Calculations on trigonal Co₂GeIr₂O₁₂Pb (No. 157) with r2SCAN (remark: doubtful: the cells may be in different spin or electronic states, so their differences needn't come from the stated change) yield an energy of mixing from IrCoPbO6 and IrCoGeO6 in the P-31m structure of -8.527 meV/atom.